{"compound": "Al2 In4 N1 P5", "space_group": "Pm", "system": "neutral P interstitial, supercell of 24 atoms", "method": "r²SCAN", "total spin magnetic moment of the cell [μB]": 1, "maximum spin magnetic moment on a single atom [μB]": 0.160}
{"compound": "Ca1 K2 O4 Sn1", "space_group": "P2/m", "system": "neutral K vacancy (site 2 of 2), supercell of 32 atoms", "method": "PBEsol", "total spin magnetic moment of the cell [μB]": 0.952, "maximum spin magnetic moment on a single atom [μB]": 0.113}
{"compound": "monoclinic digallium trisulfide", "space_group": "Cc", "system": "Mn-for-Ga substitution (site 1 of 2), 1 out of 24", "method": "GAM", "total spin magnetic moment of the cell [μB]": 4, "maximum spin magnetic moment on a single atom [μB]": 4.174}
{"compound": "rutile tin(IV) oxide", "system": "Na-for-Sn substitution, with 25% sodium", "method": "TASK", "total spin magnetic moment of the cell [μB]": 3, "maximum spin magnetic moment on a single atom [μB]": 0.742}
{"compound": "HPbOI", "space_group": "Pnma", "system": "Sb substituting for Pb, 12.5% Sb", "method": "SCAN", "total spin magnetic moment of the cell [μB]": 1, "maximum spin magnetic moment on a single atom [μB]": 0.343}
{"compound": "powellite (calcium molybdenum oxide)", "system": "Ta-for-Ca substitution, 1 out of 4", "method": "LDA", "remark": "doubtful: the moment doesn't fit the electron count, so bands are partly filled on this k-mesh", "total spin magnetic moment of the cell [μB]": 2.405, "maximum spin magnetic moment on a single atom [μB]": 0.740}
{"compound": "manganese mononitride", "space_group": "I4/mmm", "system": "S-for-N substitution, 1 out of 16", "method": "HSE06", "remark": "doubtful: the result may have an error that comes from the set-up or the analysis", "total spin magnetic moment of the cell [μB]": 0.125}
{"compound": "Nb1 O5 V1", "space_group": "Pnma", "system": "Sc-for-Nb substitution, 1 out of 4", "method": "r2SCAN+rVV10", "total spin magnetic moment of the cell [μB]": 1.999, "maximum spin magnetic moment on a single atom [μB]": 0.480}
{"compound": "silver aluminum ditelluride", "space_group": "I-42d", "system": "Hg-for-Ag substitution, 1 out of 8", "method": "r²SCAN", "remark": "doubtful", "total spin magnetic moment of the cell [μB]": 0.500, "maximum spin magnetic moment on a single atom [μB]": 0.139}
{"compound": "Al1 Cl6 Co1", "system": "Zn-for-Co substitution in a sheet, 1 out of 4", "method": "HISS", "total spin magnetic moment of the cell [μB]": 1, "maximum spin magnetic moment on a single atom [μB]": 0.182}
{"compound": "CaWO4", "space_group": "I41/a", "system": "Mn substituting for Ca, 25% Mn", "method": "mTASK", "total spin magnetic moment of the cell [μB]": 5, "maximum spin magnetic moment on a single atom [μB]": 4.739}
{"compound": "B1 In2 P3", "space_group": "I-4m2", "system": "Zn-for-In substitution, 1 out of 10", "method": "HSE06", "remark": "doubtful", "total spin magnetic moment of the cell [μB]": 0.250, "maximum spin magnetic moment on a single atom [μB]": 0.037}